With transition-state theory on HSE06-D3(BJ)//r2SCAN+rVV10, we obtain for the reaction O-[C3H9Si]* + HfCp(NMe2)3 → O-Hf(C5H5)(NMe2)2* + [C3H9Si]NMe2 (HfCp(NMe2)3 = (cyclopentadienyl)tris(dimethylamido)hafnium) at a full inhibitor layer of (dimethylamino)trimethylsilane (bound by SiMe3(NMe2) + H* → SiC3H9* + C2H7N; 2.8 per nm²) on amorphous SiO2 with 4.1 OH per nm² (1.45 nm² cell, gas at 10 Pa) (remark: not checked against measurements; an unconfirmed saddle; one patch of a glass that a learned potential made; the slab has a lower form; with estimated vibrations) a log10 of the net turnover frequency in s⁻¹ at 150 °C, neglecting competing reactions of -32.5, a log10 of the net turnover frequency in s⁻¹ at 250 °C, neglecting competing reactions of -27.2 and a log10 of the net turnover frequency in s⁻¹ at 350 °C, neglecting competing reactions of -23.6.